Computed values

When HfAg2 in P6/mmm is calculated with PBEsol, the wavenumber of the lowest-lying optical phonon at the Brillouin zone centre (negative if imaginary) is 55.28 1/cm.
When Cu3Ge in Pm-3m is calculated with PBEsol, the electron-phonon coupling strength λ is 0.320 and the 300 K electron mean free path is 12.82 nm.
We ran PBEsol on MgZr2C in P6_3/mmc and found that its E_f is -0.51 eV per atom.
When BaSrGa2Al2 in P4mm is calculated with HSE06 (remark: doubtful), the DOS within ~0.2 eV of EF is 0.136 states/eV per atom.
When ordered Mg0.2Hg0.2Zn0.6Se in R3m is calculated with MACE-MPA-0 (machine-learned potential), the elastic stiffness coefficient c44 is 16.41 GPa, the Poisson's ratio (Hill) is 0.327, the polycrystalline longitudinal elastic wave velocity vl is 3.800 km s⁻¹, the polycrystalline shear wave velocity is 1.926 km s⁻¹ and the θD from elastic constants is 217.5 K.
We ran r2SCAN+SOC on HfV5W2 in I4/mmm and found that its DOS within ~0.2 eV of EF is 1.457 states/eV per atom.
When ordered Cd0.2Hg0.2Zn0.6S0.6Te0.4 in Cm is calculated with HSE06, the volume per atom is 25.4 A^3/atom.
When BaCuSn3 in I4mm is calculated with r2SCAN, the volume per atom is 26.9 A^3/atom.